First-principles data

ScCoIr2B2 [Cccm], +2% biaxial strain in the (010) plane / hybrid DFT (HSE06) / calculated band gap 0.0 eV
Cd5S3Se2 [I-4m2], -1% uniaxial strain along [001] / DFT (r2SCAN) / softest optical mode frequency at q = 0 (negative if unstable) 36.36 1/cm
WPt8 [I4/mmm] / DFT (LDA) / formation energy per atom -0.2 eV per atom
Cu2CdGeS2Se2 [Fmm2] / hybrid DFT (HSE06) / calculated band gap 1.3 eV